DFT results

DFT (PBEsol) gives La at the Mg position (La_Mg) (site 2 of 2) in rhombohedral Zn5Mg2O7 in R3m (site fraction 1/6) (remark: doubtful) a calculated maximum bandgap in the neighbourhood of the Fermi energy of 0.657 eV.
HSE06 hybrid DFT predicts that rhombohedral BiSbSeTe2 in R3m has a calculated maximum bandgap in the neighbourhood of the Fermi energy of 0.413 eV and a calculated energy of the lowest unoccupied state relative to the highest occupied state of 0.413 eV.
DFT (PBE) predicts that a neutral In vacancy (site 1 of 3) in In3AlO6 in R3 (40-atom cell) has a calculated maximum bandgap in the neighbourhood of the Fermi energy of 1.559 eV and a calculated energy of the lowest unoccupied state relative to the highest occupied state of 0.000 eV.
HSE06 hybrid DFT gives a neutral S vacancy (V_S) in wurtzite zinc sulfide (cell size N_atoms = 36) a calculated maximum bandgap in the neighbourhood of the Fermi energy of 3.414 eV and a calculated energy of the lowest unoccupied state relative to the highest occupied state of 3.414 eV. When undoped ZnS (2H, P63mc) is measured, the band gap is 3.91 eV (2 K, gap at Gamma).
HSE06@PBE predicts that neutral interstitial O (O_i) in monoclinic ordered K0.2Na0.8Cl in C2/m (cell size N_atoms = 30) has a calculated maximum bandgap in the neighbourhood of the Fermi energy of 5.402 eV and a calculated energy of the lowest unoccupied state relative to the highest occupied state of 5.402 eV.
r2SCAN meta-GGA predicts that Sb at the Te position (Sb_Te) (next to 3 Cd and 1 Mn) in orthorhombic MnCd3Te4 in Pmm2 (site fraction 1/16) has a calculated maximum bandgap in the neighbourhood of the Fermi energy of 0.984 eV and a calculated energy of the lowest unoccupied state relative to the highest occupied state of 0.000 eV.
HSE06 hybrid DFT predicts that monoclinic ordered Ge0.5Si2.5N4 in Pm has a calculated maximum bandgap in the neighbourhood of the Fermi energy of 5.641 eV and a calculated energy of the lowest unoccupied state relative to the highest occupied state of 5.641 eV.
rSCAN predicts that Tl at the Cd position (Tl_Cd) in a sheet of cadmium iodide (CdI2) (site fraction 1/12) has a calculated maximum bandgap in the neighbourhood of the Fermi energy of 1.943 eV and a calculated energy of the lowest unoccupied state relative to the highest occupied state of 0.238 eV.